Calculated properties

BiSbTe3 (space group P2/m), Ag on Sb's site, an ordered alloy, in the growth that favours it most, with chemical potentials relative to the elements of -0.12 eV for Ag and -0.33 eV for Sb by r²SCAN+rVV10 with HSE06 band edges (remark: an unsure finite-size correction; not checked against measurements) → defect formation energy of the -2 charge state for E_F at the valence band edge 0.67 eV, defect formation energy E^f for a mid-gap Fermi level 0.06 eV
monoclinic zirconium(IV) oxide, (Mg_Zr + Mg_Zr) complex, lowest-energy configuration for each charge state by DD-r²SCAN (remark: the pair may not be bound; its two charges lie on unlike sites or axes; not checked against measurements) → (4−/2−) CTL above the VBM 2.30 eV, pressure dependence of the (-2/-4) level above E_V, d(E_T − E_V)/dP 18 meV/GPa, rate of change with pressure of E_C − E_T for the (-2/-4) level -16 meV/GPa
amorphous oxide of Ga and Zn in the atomic ratio 1:2, O atom (bonded to 3 Zn; to 4 Zn without the defect; 3.97 Å from the defect) at an O vacancy with one H 3.9 Å away (charge -1; as H on metal; the missing O was bonded to 1 Ga and 3 Zn; the metals nearest to the vacant site are Zn at 1.5 Å, Zn at 1.6 Å, Zn at 1.8 Å, Zn at 2.0 Å and Zn at 3.3 Å) by r²SCAN (remark: not checked against measurements; a learned potential made the glass; metals trap two of the electrons, and in HSE06 such forms are almost never as stable as charge +1; without the cell's charged background, about 0.2 eV higher per unit of positive charge; with the core hole its sign may differ) → O 1s BE shift (initial state only) vs. mean O BE of the defect-free film -0.70 eV, O 1s BE shift (initial state only, same atom, defective minus pristine) -0.35 eV
TiAlN2 (space group No. 141), V_N–I complex, I next to 3 Al, 3 Ti and 10 N by RPBE on rescaled r²SCAN geometries (remark: not checked against measurements; the small cell strains the interstitial, raising its energy; the small cell strains the trapped impurity, raising its energy) → E_b of interstitial I to the vacancy (no ZPE, E_b > 0 for attraction) 5.22 eV, trapping energy of interstitial iodine at the vacancy (positive if trapping is favourable, including r2SCAN zero-point energy) 5.21 eV
HfO2/SiO2 on Si0.75Ge0.25(001) pseudomorphically strained to Si, Si atom (bonded to 1 H at 1.50 Å, 2 Si at 2.34 to 2.35 Å and 1 Ge at 2.40 Å; bonded to the added H; 1.5 Å into the Si0.75Ge0.25 from the Si0.75Ge0.25/SiO2 interface at the channel's upper face) at a Si vacancy with added 3 H (charge -1; 3.2 Å into the Si0.75Ge0.25 from the Si0.75Ge0.25/SiO2 interface at the channel's upper face) in a stack by HSE06 ΔSCF (remark: atoms' shifts narrowly missed their lab check; one small model of the interface; the alloy is an ordered stand-in; the frozen core made Si's shifts 12% too large in test molecules) → Si 2p BE shift vs. the same atom without the defect -0.51 eV
Pd2Si (space group P-62m), Ti on Pd's site, the lowest of the inequivalent sites by RPBE on r²SCAN geometries (remark: not checked against measurements) → heat of solution of titanium (references: bulk Ti and bulk Pd) 0.10 eV
W (space group Pm-3n), Mo migration by the vacancy mechanism, on W's site, paired with a vacancy of W by PBEsol on r²SCAN geometries (remark: not checked against measurements) → migration barrier E_m (∥ [100]) 2.71 eV, upper bound on the barrier to 3D long-range migration, E_m 2.79 eV, highest saddle-point energy for solute jumps, relative to the most stable solute–vacancy pair 1.76 eV, solute–vacancy binding energy (positive = attractive) -0.03 eV
CuAu-I ordered InGaAs2 (space group No. 115), (Te_As + V_In) complex, ordered model with indium and gallium on alternate (001) planes (actual alloy mostly disordered), defect charge -2 by r²SCAN (remark: such values missed their lab check, which had only other elements; one k-point can split like atoms by about 0.3 eV) → mean initial-state Ga 2p binding energy shift of 2 atoms at 3.3 Å from the defect centre, relative to the pristine crystal -0.24 eV, initial-state In 3d BE shift vs. pristine bulk (one atom, 3.4 Å from defect center) -0.23 eV, mean initial-state In 3d binding energy shift of 2 atoms at 4.2 Å from the defect centre, relative to the pristine crystal -0.48 eV, mean initial-state Ga 2p binding energy shift of 2 atoms at 4.2 Å from the defect centre, relative to the pristine crystal -0.54 eV, mean initial-state Ga 2p binding energy shift of 2 atoms at 4.3 Å from the defect centre, relative to the pristine crystal -0.55 eV, initial-state In 3d BE shift vs. pristine bulk (one atom, 4.9 Å from defect center) -0.53 eV
CoSi2 (space group Fm-3m), cleavage through a sheet of Cu on Co sites in the (111) plane, fluorite-type structure, 2.05 Cu per nm² or 1 per 4 primitive cells of the plane, neutral cell, cut between atomic planes 1.53 Å apart, with Si outermost on both sides by r²SCAN → unrelaxed cleavage energy at full separation 3.331 J/m^2
a-InGaZnO (In:Ga:Zn = 2:3:1), 11 O atoms (those within 4 Å of the defect) at an O vacancy (charge +2; the missing O was bonded to 4 In; nearest metals In at 2.2 Å, In at 2.4 Å, In at 2.6 Å, Ga at 2.7 Å and In at 2.8 Å) by r²SCAN (remark: not checked against measurements; a learned potential made the glass; without the cell's charged background, about 0.2 eV higher per unit of positive charge) → initial-state contribution to the mean oxygen 1s binding-energy shift from the same atoms in the absence of the defect 0.30 eV
zincblende gallium monophosphide (space group No. 216), Cu_Ga defect, charge -1, spin 1/2, about C1 symmetry, nucleus: P with 1 Cu at 2.29 Å and 3 Ga at 2.33 to 2.36 Å, 2.29 Å from the atom with the most spin by DD-PBE0 on HSE06 geometries (remark: the isotropic part lacks core polarization) → isotropic ³¹P hyperfine coupling constant 89.8 MHz, ³¹P anisotropic hyperfine coupling constant b (A∥ = a + 2b) 37.8 MHz
SiH3Cl* → SiH2Cl* + H* elementary reaction on Si-terminated IrSi ((011) facet, axes b < a < c) with an Ir precoverage of 19.1 per nm², surface cell area 1.57 nm² by RPBE//rev-vdW-DF2 (remark: not checked against measurements; it may split as it lands; an adsorbed state may be short-lived) → ΔE_rxn (species adsorbed separately) -1.70 eV